Computed values

An O atom (bonded to C and Ti) of intact adsorbed Ti(OiPr)4 on bare Mo(110) (coverage 0.65 per nm²) was studied in RPBE ΔSCF on r²SCAN+rVV10 geometries (remark: its lab check passed, but had no case like this; the hole is probably overscreened in this small cell; a charge-transfer final state, so the main line may lie higher), where its O 1s BE (vs. EF, one-point calibration to experiment) equals 531.49 eV.